DFT results

FeNiSi2 (Pmn21)
functional: GGA-PBEsol
bulk modulus B_0: 206 GPa